{"formula": "TaNb6C2N5", "sg": "P-6m2", "xc": "HISS+SOC", "density of states within about 0.4 eV of the Fermi energy [states/eV per atom]": 0.281}
{"formula": "CrSb3S8", "sg": "R-3m", "xc": "HSE03", "calculated band-gap energy [eV]": 0.00}
{"formula": "Pt2CuIn4", "sg": "R-3m", "case": "Pd substituting for Pt, 1 in 8", "xc": "DFT-PBEsol", "density of states within about 0.4 eV of the Fermi energy [states/eV per atom]": 0.438}
{"formula": "NiO2 (nickel oxide)", "sg": "P63mc", "case": "free-standing 2D crystal, 2-layer", "xc": "r²SCAN+D3(BJ)", "energy of cleavage [J/m²]": 0.37}
{"formula": "MgV2O5 (magnesium vanadium oxide)", "sg": "Cmcm", "case": "point defect Cu_V, site fraction 1/12", "xc": "DFT-HSE06", "remark": "doubtful", "calculated max. energy gap near EF [eV]": 1.151}
{"formula": "intermetallic CrRh5", "sg": "P-62m", "xc": "DFT-r2SCAN", "formation energy [eV atom⁻¹]": -0.01}
{"formula": "intermetallic IrRh3Cu3", "sg": "P63/m", "xc": "DFT-r2SCAN", "a [angstrom]": 6.960, "lattice parameter c [angstrom]": 4.336}
{"formula": "Ag7Cu", "sg": "Cmmm", "case": "neutral Cu vacancy, 32-atom cell, Ag-rich", "xc": "PET-OMAD-S (machine-learned potential)", "formation energy [eV]": 0.99}
{"formula": "BaAg2SiSe2Te2(110)", "sg": "Fmm2", "case": "10.9 Å thick layer", "xc": "DFT-r2SCAN", "CBM depth below vacuum [eV]": 3.71}
{"formula": "CaPd2SiP", "sg": "I4mm", "xc": "PET-OMAD-S (machine-learned potential)", "GH [GPa]": 48.30, "Young's modulus (Voigt–Reuss–Hill average) [GPa]": 127.2, "C11 [GPa]": 175.0, "C12 [GPa]": 65.03, "C13 [GPa]": 94.53, "C33 [GPa]": 198.0}
{"formula": "Pd5ZnSe", "sg": "P4/mmm", "case": "Ag substituting for Pd (12-fold site), 1 in 20", "xc": "rev-vdW-DF2", "density of states within about 0.4 eV of the Fermi energy [states/eV per atom]": 0.320}
{"formula": "intermetallic BaSr3Pd", "sg": "Pm-3m", "xc": "MS0", "density of states within about 0.4 eV of the Fermi energy [states/eV per atom]": 0.818}
{"formula": "Y3Sc2Sb3 (yttrium scandium antimonide)", "sg": "P63/mcm", "xc": "PET-MAD-S 1.6 (machine-learned potential)", "GH [GPa]": 40.76, "Young's modulus (Voigt–Reuss–Hill average) [GPa]": 101.5, "C11 [GPa]": 134.6, "C12 [GPa]": 53.66, "C13 [GPa]": 24.13, "C33 [GPa]": 128.7}
{"formula": "intermetallic ScAu2AgGa2", "sg": "P-3m1", "xc": "PET-OMAD-S (machine-learned potential)", "GH [GPa]": 31.39, "Young's modulus (Voigt–Reuss–Hill average) [GPa]": 85.71, "C11 [GPa]": 189.3, "C12 [GPa]": 105.2, "C13 [GPa]": 69.52, "C33 [GPa]": 125.4}
{"formula": "GaAl5N5P", "sg": "R3", "xc": "DFT-HSE06", "calculated max. energy gap near EF [eV]": 3.297, "calculated occupied-unoccupied gap [eV]": 3.297}
{"formula": "Ca8As4BrClI2", "sg": "P2/m", "xc": "PET-OMat-S (machine-learned potential)", "bulk modulus B [GPa]": 30}
{"formula": "H3OBr", "sg": "R3m", "case": "free-standing 2D crystal, 2-layer", "xc": "HSEsol", "remark": "doubtful", "CBM depth below vacuum [eV]": 2.74}
{"formula": "Pb6STe5", "sg": "P-1", "xc": "HISS", "calculated max. energy gap near EF [eV]": 1.243, "calculated occupied-unoccupied gap [eV]": 1.243}
{"formula": "TeSe(001)", "sg": "P212121", "case": "11.0 Å thick layer", "xc": "DFT-HSE06", "calculated band-gap energy [eV]": 0.00, "observed": "bulk Se0.5Te0.5 (alloy, P3121): optical gap 0.75 eV (approximate, nominal composition, optical absorption)"}
{"formula": "AuAg2SiSe4", "sg": "I-42m", "case": "point defect Al_Si, site fraction 1/4", "xc": "DFT-PBEsol", "energy of substitution [eV]": -0.53}
{"formula": "BaMnIrAs2 (barium manganese iridium arsenide)", "sg": "I-4m2", "case": "(100)-oriented surface, 5.9 Å thick layer", "xc": "DFT-HSE06", "remark": "not the ground state; doubtful: it includes the strain energy of another functional's geometry", "E_surf [J/m²]": 0.77}
{"formula": "Ru2Al3", "sg": "I4/mmm", "case": "Cu substituting for Ru, 1 in 10", "xc": "DFT-r2SCAN", "density of states within about 0.4 eV of the Fermi energy [states/eV per atom]": 0.253}
{"formula": "intermetallic YPtCuGa2", "sg": "P4/nmm", "case": "point defect Zr_Y, site fraction 1/6", "xc": "vdW-DF2", "density of states within about 0.4 eV of the Fermi energy [states/eV per atom]": 0.539}
{"formula": "intermetallic TaRu2Fe(110)", "sg": "Fm-3m", "case": "4.3 Å thick layer", "xc": "DFT-PBEsol", "E_surf [J/m²]": 2.65}